At the LC-ωPBE-D3(BJ)/SMD//B3LYP-D4 with no outer waters level, the aqueous conversion of [B(C2H3O2)2(OH)(H2O)] (tetrahedral, singlet, ligand bound by 2 carboxyl O) to [B(C2H3O2)(C2H4O2)(OH)2] (tetrahedral, singlet, ligand bound by 2 carboxyl O, protonated at carboxyl O) (balanced by liquid water; ligand, in any protonation state: acetate) (remark: not checked against measurements) shows a standard Gibbs energy change at 25 °C of -4.5 kJ/mol.

According to HSE06, Ir on Si's site in α-quartz SiO2 [P3221] (charge -1, spin 1, about C2 symmetry, nucleus: O with 2 Si at 1.60 to 1.62 Å, 4.34 Å from the atom with the most spin, mean of 2 alike) has a principal ¹⁷O hyperfine value (smallest in size) of -0.77 MHz, a principal ¹⁷O hyperfine value (middle in size) of -0.89 MHz, a principal ¹⁷O hyperfine value (largest in size) of -1.96 MHz and a core-polarization part of the isotropic ¹⁷O hyperfine coupling of 0.20 MHz.

According to RPBE, BaTiO3 [P4mm, no. 99] (tetragonal perovskite structure, shear on the (010) plane in the [101] direction, all other stress components relaxed) (remark: in r2SCAN the structure is unstable, or nearly so, even before it's strained; the structure may change to another form before the highest stress) has a true shear stress (at 38.5% shear strain) of 7.61 GPa.

According to PBEsol on rescaled r2SCAN geometries (VASP), substitutional In solute on the Cd site at the (0001) deformation fault (I2) in CdSe [P63mc, no. 186] (q = +1, with respect to the same defect in the bulk on the polar fault's low-energy side) (remark: not checked against measurements; uncertain by about 0.01 eV from the potential step across the fault) has a site energy (0.4 Å from the fault's middle towards the cation face, in cubic stacking) of 0.025 eV and a site energy (3.1 Å from the fault's middle towards the anion face, in cubic stacking) of 0.005 eV.

According to LDA, the polar Pca2₁ phase of HfO2 with 6.25 cat.% Y and 6.25 cat.% V (fully relaxed (zero stress), one Hf28Y2V2O64 SQS realization, single ferroelectric domain, Voigt axes 1 ∥ long lattice vector and 3 ∥ P counted from fluorite) (remark: not checked against measurements) has an elastic constant C11 of 296 GPa, an elastic constant C22 of 365 GPa, an elastic constant C33 of 346 GPa, an elastic constant C23 of 104 GPa, an elastic constant C13 of 65 GPa and an elastic constant C12 of 107 GPa.

According to r2SCAN, the (Sr_Hf + Sr_Hf) complex in ferroelectric orthorhombic HfO2 (minimum-energy configuration at every charge state) (remark: not checked against measurements) has a relaxation volume (charge -1, Fermi level at the valence band top) of 28.1 Å³ and a relaxation volume (charge -1, Fermi level at the conduction band bottom) of 26.3 Å³.

At the harmonic transition-state theory on rev-vdW-DF2 level, the reaction cyclo[CH(SiH)CHCHCHCH]* → cyclo[CH(Si)CHCHCHCH]* + H* on Mo/Si-terminated tetragonal MoSi2(110) (remark: this method missed its lab check on barriers) shows a log10 of the forward rate constant in s⁻¹ (200 °C) of 7.9, a log10 of the forward rate constant in s⁻¹ (300 °C) of 9.0, a log10 of the forward rate constant in s⁻¹ (400 °C) of 9.8 and a log10 of the backward rate constant in s⁻¹ (300 °C, per site at unit coverages) of 10.5.

According to r2SCAN+rVV10, tetragonal ZrO2:Ge,Ti (P42/nmc, 6.25% Ge and 6.25% Ti relative to all cations) (σ = 0, single SQS configuration, Zr28Ge2Ti2O64) has a mean Bader charge of Ge of 2.50 e, a mean Bader charge of Zr of 2.70 e, a mean Bader charge of Ti of 2.36 e and a mean Bader charge of O of -1.33 e.